TPSS run on B4PN3 (space group P-43m) (remark: doubtful: it includes the strain energy of another functional's geometry) finished: excess enthalpy over a mechanical mixture of F-43m BN and F-43m BP = 481.4 meV/atom